First-principles data

## ordered Ga<sub>0.8</sub>Al<sub>0.2</sub>As<sub>0.8</sub>Sb<sub>0.2</sub> (Imm2, No. 44), -2.4% uniaxial strain parallel to [001]
PBE+D4 results
E<sub>strained</sub> − E<sub>unstrained</sub>: 2.873 meV atom⁻¹
uniaxial stress (tension positive): -1.571 GPa

## ordered HgS<sub>0.5</sub>Te<sub>0.5</sub> (P3m1, No. 156), -2% (0001) biaxial strain
r²SCAN results
out-of-plane strain normal to (0001): 1.735 %

## In<sub>2</sub>GeSiO<sub>7</sub> (Cm, No. 8)
GGA-PBEsol results
shortest O–neighbor distance in the first coordination shell: 1.611 Å
d<sub>max</sub> from O to its first coordination shell: 1.762 Å

## AuBiOSe (R3m, No. 160)
r²SCAN results
remark: doubtful: it includes the strain energy of another functional's geometry
heat of formation: -0.3 eV atom⁻¹

## Ga<sub>6</sub>Sb<sub>5</sub>Bi (P-4m2, No. 115)
GGA-PBE results
density: 5.597 g cm⁻³
average nearest-neighbor distance ⟨d<sub>NN</sub>⟩: 2.703 Å
a: 4.424 Å
lattice parameter c: 18.73 Å
mean bond length between the Ga site and its 4 nearest neighbours: 2.708 Å

## ordered AlP<sub>0.25</sub>As<sub>0.5</sub>Sb<sub>0.25</sub> (R3m, No. 160)
MACE-MPA-0 (machine-learned potential) results
remark: without LO-TO splitting
highest optical phonon frequency at Γ: 406 cm-1

## ordered Cd<sub>0.2</sub>Hg<sub>0.8</sub>S (R3m, No. 160)
Stillinger-Weber (force field) results
incompressibility: 67 GPa

## LiBiSe<sub>3</sub> (R-3c, No. 167)
PET-OMAD-S (machine-learned potential) results
lowest zone-centre optic mode frequency (negative when imaginary): -79.42 cm-1

## YScInN<sub>3</sub> (Imm2, No. 44)
PBEsol0 results
theoretical direct band gap: 3.365 eV

## Mg<sub>6</sub>ZnO<sub>7</sub> (R-3m, No. 166), +0.5% (11-20) biaxial strain
GGA-PBE results
lattice parameter c: 51.89 Å
density: 3.935 g cm⁻³
average nearest-neighbor distance ⟨d<sub>NN</sub>⟩: 2.128 Å
shortest O–neighbor distance in the first coordination shell: 2.114 Å
d<sub>max</sub> from O to its first coordination shell: 2.175 Å
out-of-plane strain normal to (11-20): -0.230 %

## TaRuO<sub>4</sub> (Cmmm, No. 65)
PET-OMat-S (machine-learned potential) results
lowest zone-centre optic mode frequency (negative when imaginary): 32.29 cm-1

## PbO, ultrathin sheet, +1.5% in-plane biaxial strain
GGA-PBE results
E<sub>vac</sub> − E<sub>CBM</sub>: 1.8 eV